crystal & space group & case & method & magnetization M [μB/atom] \\
\hline
NiAg9 & P-6m2 & - & PBEsol & 0.02 \\
Zr5Mn5Si6 & P31m & - & PBEsol & 0.53 \\
cubic MnKF$_3$ & - & AFM, alternating (111) planes & rev-vdW-DF2+U & 0.00 \\
Ti$_2$EuBaO$_6$ & I$\bar{4}$2m, no. 121 & - & HSE06 & 0.70 \\